Calculated properties

formula  system  method  remark  ¹⁷O quadrupole coupling C_Q (eQV_zz/h) [MHz]
amorphous phase of InGaZnO4 (3 K/ps quench)  O atom (bonded to 1 In, 1 Ga and 1 Zn; to 2 In, 1 Ga and 1 Zn without the defect; 3.89 Å from the defect) at an O vacancy holding one H (charge +1; as H on metal; the missing O was bonded to 2 In, 1 Ga and 1 Zn; nearest metals Ga at 1.6 Å, Zn at 2.0 Å, In at 2.2 Å, In at 2.6 Å and Zn at 3.3 Å)  LAK on r²SCAN geometries  such values missed their lab check; a learned potential made the glass  4.21